ωB97M-V without VV10//ωB97X-D3(BJ) run on gaseous AgCl(CO), name: carbonylchlorosilver (remark: not checked against measurements) finished: mean static electronic polarizability = 8.47 Å³
r2SCAN-D4//ωB97X-D3(BJ) run on dissociative ionization of gas-phase TiF₄(OH₂) by electron impact to give TiF₃(OH₂)⁺ + F + 2e⁻ (remark: not checked against measurements) finished: thermochemical threshold energy at 0 K = 12.98 eV
r2SCAN with HSE06 band edges run on zinc-blende CSi, Ni_{Si} defect (remark: this method missed its lab check on levels) finished: zero phonon line (electron capture at charge +1) = 1.33 eV, relaxation energy (electron capture at charge +1) = 0.27 eV, mean phonon energy (electron capture at charge +1) = 78 meV, lower bound on the Huang Rhys factor (electron capture at charge +1) = 3.5, classical barrier to nonradiative capture (electron capture at charge +1) = 1.04 eV, emission width at 300 K (electron capture at charge +1) = 0.36 eV
PBEsol run on a (110) superlattice of rock-salt MgO and BeO, 4 and 2 cation planes in turn, stress-free, space group P21, pseudocubic axes a ≤ b, single domain at 0 K and fixed strain (remark: not checked against measurements; r2SCAN+rVV10 misses the rise in permittivity seen in real (Be,Mg)O films) finished: permittivity between fields of ±1 MV/cm (normal to the layers) = 8.68, polarization induced by 1 MV/cm (normal to the layers) = 0.68 μC/cm², energy density stored at 1 MV/cm (normal to the layers) = 0.34 J/cm³
ωB97M-V//r2SCAN+rVV10 run on HBr adsorbed at the bare (010) face of β-Ga₂O₃, coverage 0.73 per nm², intact (remark: not checked against measurements; the surface is metastable, as it has a lower form; at best metastable, as a reacted form is lower in r2SCAN+rVV10) finished: adsorption energy (negative if bound) = -0.70 eV
PBE0-D3(BJ)//ωB97X-D3(BJ) run on gas-phase dissociative ionization e⁻ + Ga(MeCp)Me → Ga(MeCp) + CH3⁺ + 2 e⁻ (remark: not checked against measurements) finished: thermochemical threshold energy at 0 K = 10.34 eV
CCSD(T)//ωB97X-D3(BJ) run on gas-phase electron-impact dissociative ionization SO₂Cl₂ + e⁻ → Cl⁺ + SO₂Cl + 2e⁻ (remark: not checked against measurements) finished: thermochemical threshold energy at 0 K = 15.44 eV
r2SCAN+rVV10//rev-vdW-DF2 run on the reaction CCHCHCC* → CHCC* + CHC* on Al/Co-terminated CoAl(110) (remark: not checked against measurements; the slab's lower magnetic state isn't used) finished: reaction energy (each species adsorbed separately) = 0.87 eV
B2GP-PLYP-D3(BJ)//ωB97X-D3(BJ) run on the gas-phase ion-pair formation e⁻ + CdMe2 → CdMe⁺ + CH3⁻ + e⁻ (remark: not checked against measurements) finished: thermochemical threshold energy at 0 K = 9.66 eV
r2SCAN ΔSCF on r2SCAN+rVV10 geometries run on α-cristobalite SiO2(101) with 4.9 single silanols per nm², surface O atom (bonded to Si, and to Si of the adsorbate; 0.3 Å below the adsorbate-free surface's top heavy atom) beside the adsorbed product of the step O-H* + SiH2(NHtBu)2 → O-SiH2(NHtBu)* + tBuNH2, coverage 0.61 per nm² (remark: its lab check passed, but had no case like this; the product may have lower forms) finished: core-level O 1s binding energy (from the vacuum level of the adsorbate-free surface, calibrated to one measured line) = 537.91 eV, core-level O 1s binding-energy shift (relative to the substrate's own line) = -0.06 eV, initial-state part of the O 1s shift (relative to the substrate's own line) = -0.04 eV, final-state (screening) part of the O 1s shift (relative to the substrate's own line) = -0.02 eV
ωB97M-V/C-PCM//B3LYP-D4 run on Si(NH₂)₂(OH)-NHSiH₃ + NH₄⁺/HF₂⁻ reaction in water (Si–N cleavage, silicon nitride cluster model), 3 further explicit waters, etchant at 1 mol/L, its parts already together, associative path (remark: this method missed its lab check) finished: Gibbs energy of the reactant complex relative to the separated reactants (25 °C) = 8.9 kJ/mol, Gibbs energy of the first transition state relative to the separated reactants (Si-F forms, 25 °C) = 34.5 kJ/mol, Gibbs energy of the first intermediate relative to the separated reactants (adduct, 25 °C) = -26.6 kJ/mol, Gibbs energy of the second transition state relative to the separated reactants (H transfer, 25 °C) = -8.6 kJ/mol, Gibbs energy of the second intermediate relative to the separated reactants (adduct, 25 °C) = -16.8 kJ/mol, Gibbs energy of the third transition state relative to the separated reactants (Si-F forms, 25 °C) = 22.8 kJ/mol
HISS run on a Si vacancy near the interface of SiO2 on Si(001) (model 3), 8.8 Å into the Si from interface 2, at a site bonded to 4 Si (remark: one site in one model; the defect moves or rebonds away from this site; the same calculation in HSE06 missed its lab check) finished: effective correlation energy U (charge 0) = 0.62 eV